First-principles data

| formula | symmetry | case | functional | remark | slope of defect formation energy vs. (001) biaxial tensile strain, charge state -1, Fermi level at VBM [meV/%] | ∂E_form/∂ε for [100] uniaxial loading with free lateral relaxation, tensile strain positive, charge -1, Fermi energy at the VBM [meV/%] |
|---|---|---|---|---|---|---|
| HfO2 | No. 29 | Sr–vacancy complex (Sr_{Hf}–V_{O}), charge-state-specific ground-state geometry | HSE06 | the supercell may bias an open shell's anisotropy; not checked against measurements | -148 | -34 |